First-principles data

crystal  space group  theory  total magnetic moment per atom [μB/atom]
NaCrHfTe4  Cm, monoclinic  LDA  0.43